Simulation summary

Ge substituting for O in wurtzite BeO [P63mc] (1 in 24) was studied in PBEsol+SOC, where its net spin moment of the cell equals 1.993 μB, its largest spin moment on one atom equals 0.727 μB and its largest orbital moment on one atom, in size equals 0.002 μB.

Within SG4, intermetallic ScPd₉Ag₂ [#123] is found to have a density of states within about 0.4 eV of the Fermi level of 0.894 states/eV per atom.